| compound | symmetry | method | remark | calculated energy gap [eV] | observed |
|---|---|---|---|---|---|
| Ta5Ge | Cmmm | DFT (r2SCAN) | - | 0.0 | - |
| Zn16Ti16O47Se | P1 | r²SCANh | - | 3.0 | - |
| CrSi | P2₁3, no. 198 | r²SCANh | - | 0.0 | band gap 0 eV (metallic, no gap) |
| YbAgS₂ | I4₁/amd, no. 141 | hybrid DFT (HSE06) | - | 0.1 | - |
| TbPo | Fm-3m | r²SCAN+rVV10 | 4f levels left out | 0.0 | - |
| 1:2 ordered perovskite Ba₃MgNb₂O₉ | - | G0W0 with spin-orbit coupling | - | 4.7 | - |
| BiTa₃O₉ | P2₁/m, no. 11 | hybrid DFT (HSE06) | - | 4.3 | - |
| Ca2GdRuO6 | C2/m | hybrid DFT (HSE06) | - | 2.4 | - |
| cubic CaSiO₃ perovskite | Pm3̄m, no. 221 | hybrid DFT (HSE06) | - | 5.8 | - |
| Na₂ReO₃ | P6₃/mcm, no. 193 | DFT (r2SCAN) | - | 2.3 | - |
| beta-Rb2CO3 | Pnma | hybrid DFT (HSE06) | - | 5.0 | - |
| CuHg₂InSe₄ | I4̄2m, no. 121 | hybrid DFT (HSE06) | - | 0.2 | - |
| Sc₁₆Al₄₇Si | I4/mmm, no. 139 | DFT (r2SCAN) | - | 0.0 | - |
| CdAl₄Sb₄S | Cm, no. 8 | hybrid DFT (HSE06) | - | 0.1 | - |
| Bi₂Ge₃Se₆ | R3m, no. 160 | hybrid DFT (HSE06) | - | 0.0 | - |
| BaEuF₅ | C2/c, no. 15 | DFT (r2SCAN) | - | 1.0 | - |